| formula | case | method | remark | initial-state O 1s core-level binding energy shift relative to the O average in the defect-free film [eV] | O 1s binding energy shift without final-state effects, relative to the same atom in the absence of the defect [eV] |
|---|---|---|---|---|---|
| amorphous InGaZnO4 with a low mass density of 5.24 g cm⁻³ | O atom (bonded to 2 Ga and 1 Zn; 3.37 Å from the defect) at interstitial H (charge -1; as H on metal; nearest metals Zn at 1.7 Å, Zn at 1.8 Å, In at 3.1 Å, In at 3.4 Å and Zn at 3.7 Å) | r2SCAN | not checked against measurements; a learned potential made the glass; the structure isn't a minimum in HSE06; usually not the lowest form at this charge; includes a lasting rearrangement of the glass; without the cell's charged background, about 0.2 eV higher per unit of positive charge; with the core hole its sign may differ | 0.12 | 0.31 |